Simulation summary

| formula | case | theory | remark | result |
|---|---|---|---|---|
| aqueous-phase ligand exchange [La(HO2)2(H2O)5]⁺ + HO2⁻ → [La(HO2)3(H2O)3] + 2 H2O | ligand, in any protonation state: peroxide | ωB97M-V/SMD//B3LYP-D4 with no outer waters | this method missed its lab check; the method's mean absolute error on like measurements is 8.1 log units | log10 K_assoc at T = 25 °C 8.6; standard molar Gibbs energy of reaction at 25 °C -49.3 kJ/mol |
| amorphous InGaZnO4 with a low mass density of 4.75 g cm⁻³ | O atom (bonded to 1 In and 2 Ga; 2.88 Å from the defect) at an O vacancy holding one H (charge -1; as H on metal; the missing O was bonded to 2 Ga and 1 Zn; nearest metals Zn at 1.7 Å, Ga at 1.7 Å, Ga at 2.9 Å, Ga at 3.5 Å and In at 3.8 Å) | r²SCAN | such values missed their lab check; a learned potential made the glass; metals trap two of the electrons, and in HSE06 such forms are almost never as stable as charge +1 | electric quadrupole coupling constant C_Q of the O-17 nucleus 5.68 MHz; electric field gradient asymmetry parameter 0.41 |